Simulation summary

With PBE+D3(BJ), we obtain for a free-standing 2D crystal of ordered In$_{0.5}$Ga$_{0.5}$Se in P6$_{3}$mc (1 monolayer) a cleavage energy of 0.30 J/m2. Calculations on CrCS in Pmn2$_{1}$ with LDA yield a volume of 10.5 Å³/atom. With PBE0@PBE, we obtain for a (11-20)-oriented surface of CdZn$_{3}$S$_{2}$Se$_{2}$ in P3m1 (10.0 Å thick film) an ionization energy of 6.77 eV. With LDA, we obtain for a (0 1 0)-oriented surface of TiTaSi$_{4}$ in P2$_{1}$/m (7.2 Å thick film) (remark: doubtful: it includes the strain energy of another functional's geometry) a surface energy of 1.83 J/m2.